formula	symmetry	system	expt.	functional	remark	result
monoclinic Sc2Ta2Al3GaSi4	C2	biaxial ε_∥ = -1%, (001) plane	-	DFT-PBE	-	maximum distance from Ga to its first-shell neighbors 3.406 Å; strain perpendicular to the (001) plane 0.650 %
rhombohedral Al2NP	R-3m	under uniaxial strain of +1.5% in the [1-100] direction	-	DFT-r2SCAN	-	DOS within ~0.2 eV of E_F 0.178 states/eV per atom; ⟨v_F⟩ 8.418 10⁵ m/s
cubic InB3N4	P-43m	-	-	DFT-PBE	doubtful	hole effective mass (harmonic mean over directions) 0.968 m_e
rock-salt ErSb	Fm-3m	-1% biaxial strain in the (111) plane	unstrained ErSb (Fm-3m): ordered moment 7 μB (for Er)	DFT-PBE	-	DOS within ~0.2 eV of E_F 2.974 states/eV per atom; ⟨v_F⟩ 1.008 10⁵ m/s; degree of spin polarisation around E_F -85.05 %; largest local magnetic moment (spin contribution) 2.554 μB; strain-induced change in total energy -29.23 meV atom⁻¹; mean in-plane normal stress in the tension-positive convention -0.435 GPa